DFT results

When a (1 1 0) slab of Nowotny–Juza ZnLiP (14.2 Å film) is calculated with WC, the CBM depth below vacuum is 2.97 eV.